Computed values

Formula; Symmetry; System; Functional; Remark; Result
gaseous CuCp(NCMe); -; name: (acetonitrile)(cyclopentadienyl)copper; G0W0@ωB97X-D3(BJ)//ωB97X-D3(BJ); not checked against measurements; "electron binding energy of occupied level 1, numbered downward from the highest with degenerate levels taken together 6.8 eV; electron binding energy of occupied level 2, numbered downward from the highest with degenerate levels taken together 8.3 eV; electron binding energy of occupied level 3, numbered downward from the highest with degenerate levels taken together 8.8 eV; electron binding energy of occupied level 4, numbered downward from the highest with degenerate levels taken together 9.3 eV; electron binding energy of occupied level 5, numbered downward from the highest with degenerate levels taken together 12.0 eV; electron binding energy of occupied level 6, numbered downward from the highest with degenerate levels taken together 12.2 eV"
aluminum and yttrium co-doped monoclinic HfO₂ (P21/c) on 3.12% and 3.12% of cation sites respectively, with 1.56% of O sites vacant for charge compensation; -; stress-free, one quasi-random Hf30AlYO63 cell; LDA; -; "mean static dielectric constant at fixed strain 17.6; lowest principal static κ at fixed strain 14.8; ε2^S (static, ε1^S ≤ ε2^S ≤ ε3^S, principal values) 18.5; largest eigenvalue of the static dielectric tensor at fixed strain 19.4"
cadmium telluride; F4̄3m; interstitial Ag atom at the Te-core interstitial Frank partial, Burgers vector 1/3⟨111⟩, line along ⟨110⟩, fault plane (111), lowest core structure found, one defect per 18.5 Å of line; dielectric-dependent r2SCAN hybrid on r2SCAN geometries; "the same calculation in r2SCAN missed its lab check in Si; the clean core has a lower form, which was corrected for; includes the potential of a charged line, which depends on the cell"; segregation energy to the dislocation for charge state +1, sign chosen so that positive means attraction 0.74 eV
otherwise H-covered diamond(110); -; "reaction SiH3* → SiH2* + H* (decomposition of an adsorbed fragment; the group's H moves to a surface C atom that is bonded to its site) at two bonded surface atoms (C-SiH3 and bare C), 1.07 nm² cell"; r2SCAN+rVV10; the reference surface relaxed to a lower form; "outward dipole change Δμ per cell (TS − initial surface) -0.02 e Å; change in the supercell's outward dipole moment upon forming the adsorbed products from the surface before the step 0.01 e Å"
V_GaH_3 near the interface of amorphous Al₂O₃ on amorphous InGaZnO₄; -; 2.2 Å into the amorphous InGaZnO4 from interface 1; r2SCAN; "one site in one model; one charge is only metastable; the glass itself may hold the carrier; the passivant doesn't stay bonded at the defect; the defect moves or rebonds away from this site; includes a wider rearrangement of the stack; its depth differs with its charge; the same calculation in HSE06 missed its lab check"; Et − Ev (+1/0), a-InGaZnO₄ -0.06 eV
Co on Mo's site beside O on S's site in free-standing monolayer 2H-MoS2; -; -; r2SCAN+rVV10; such values missed their lab check; "(+1/0) defect level above the top of the valence band 0.28 eV; (+1/0) defect level below the bottom of the conduction band 1.49 eV; vacuum-aligned ε(+1/0) -5.88 eV; (0/-1) defect level above the top of the valence band 1.31 eV; (0/-1) defect level below the bottom of the conduction band 0.46 eV; vacuum-aligned ε(0/-1) -4.85 eV"
fluorinated (001) surface of monoclinic HfO₂ with a bridging F coverage of 7.6 nm⁻²; -; "C atom (in C4F5; bonded to 2 C, and to O of the surface) of reacted hexafluorobutadiene (split into C4F5 (on Hf and O) and F (on Hf)), coverage 0.95 per nm²"; r2SCAN on r2SCAN+rVV10 geometries; "one of several forms of this termination; the surface is metastable, as it has a lower form; other products may be lower"; "ground-state partial charge on C from Bader analysis 0.84 e; C Bader charge (core-hole state, incl. hole charge) -0.61 e; Bader electrons gained by the adsorbate upon core-hole creation (overestimates the charge transfer) 0.62"
wurtzite AlN; P63mc; Si on Al's site next to a vacancy of Al, charge 0, spin 1, about C1 symmetry, nucleus: N with 3 Al at 1.86 to 1.89 Å, 3.51 Å from the atom with the most spin; DD-PBE0 on HSE06 geometries; -; "¹⁴N isotropic hyperfine coupling constant 14.7 MHz; ¹⁴N anisotropic hyperfine constant b (A∥ = a + 2b) 18.2 MHz; ¹⁴N nuclear quadrupole coupling constant 5.32 MHz; spin density integrated over the atom's Voronoi cell 0.800 electrons"
alpha-Al2O3; R-3c; W on Al's site, net spin 0 μB at charge +3 and 1 μB at charge +2; HSE06 + one-dimensional multiphonon theory; "the carrier changes its orbital on the way; a lower state was found; the repulsion is overstated; such values missed their lab check badly, and real capture can be far faster"; "direct non-radiative multiphonon capture cross-section for holes at room temperature, defect initially in charge state +2 1.1e-24 cm²; direct non-radiative multiphonon capture cross-section for holes at 450 K, defect initially in charge state +2 1e-23 cm²; nonradiative hole capture coefficient at room temperature, direct multiphonon emission, for a centre initially in charge state +2 8.8e-18 cm³/s"
SiO₂/4H-SiC(11̄00) stack; -; "C atom (bonded to 4 Si at 1.89 to 1.99 Å; 3.0 Å from the defect's centre; 1.9 Å into the 4H-SiC from the interface) at a C vacancy (charge 0; 3.7 Å into the 4H-SiC from the interface) in a stack"; HSE06 ΔSCF; "atoms' shifts narrowly missed their lab check; one small model of the interface"; C 1s core-level shift (CLS) referenced to the average binding energy inside the 4H-SiC with the defect absent 0.33 eV
proton dissociation step [Co(CH₂N₅)(H₂O)₅]^2+ <=> [Co(CH₂N₅)(OH)(H₂O)₄]^+ + H^+ in water; -; ligand, in any protonation state: 5-aminotetrazolate; r2SCAN-D4/SMD//B3LYP-D4 with 12 explicit outer waters; "the same calculation in ωB97M-V/SMD missed its lab check; the method's mean absolute error on like measurements is 2.6 log units; a ligand is largely a radical, so the oxidation state is only formal"; negative base-10 logarithm of the acid dissociation constant at 25 °C -6.8
Al1 Ga1 Sb2; P4̄m2; point defect Pd_Ga, an ordered alloy; r2SCAN+rVV10; -; "palladium Bader net charge at a total defect charge of 0 -0.42 e; palladium Bader net charge at a total defect charge of -2 -0.49 e"
the reaction HCHO* → CH2* + O* on Mo(110) precovered with 1.1 PhMe per nm²; -; 1.75 nm² cell; r2SCAN+rVV10//rev-vdW-DF2; "the same calculation in rev-vdW-DF2 missed its lab check on clean surfaces' barriers; the clean surface's cell may differ in width"; TS energy shift, covered minus clean surface, gas-referenced -0.02 eV
CH₃CCH₃* dissociating to CH₃CCH₂* + H* on Al/Cu-terminated θ-CuAl₂(101); -; -; rev-vdW-DF2; this method missed its lab check; energy barrier for the surface reaction from the adsorbed initial state 0.97 eV
Si on Ga's site near the interface of Si3N4 on the polar faces of Al0.25Ga0.75N; -; 1.5 Å into the Al0.25Ga0.75N from interface 2, the N face, (000-1), of Al0.25Ga0.75N against Si3N4, at a site bonded to 4 N, Fermi level at the VBM of Al0.25Ga0.75N, against Si and α-Ga; r2SCAN; "one site in one model; not checked against measurements"; ΔEf, charge state +1 -3.13 eV
the first transition state in the aqueous cleavage of the Si-Si bond of SiF3-SiH2CH3 (a cluster model of carbon-doped silicon) by water; -; "3 further explicit waters, in pure water, associative path; at this point: Si-O forms"; ωB97M-V/SMD//B3LYP-D4; -; "Wiberg bond index of the Si–Si bond to the leaving group 0.91; IAO-derived charge of the silicon center 1.62 e; partial charge on the leaving silicon from intrinsic atomic orbital analysis 0.57 e; Si-O Wiberg bond order (forming bond) 0.23"